Rb2CoMnO4 in I-4
functional: DFT (r2SCAN)
largest site-resolved magnetic moment: 2.87 Bohr magnetons
saturation magnetic polarisation J_s: 0.00 T
absolute DOS spin polarization at E_F: 100 %
energy of the lowest non-ferromagnetic order relative to the ferromagnetic state: -297 meV per magnetic atom

Na2Mn3Cl8 in R-3m
functional: DFT (PBE)
largest site-resolved magnetic moment: 4.38 Bohr magnetons
saturation magnetic polarisation J_s: 0.00 T
energy of the lowest non-ferromagnetic order relative to the ferromagnetic state: -10 meV per magnetic atom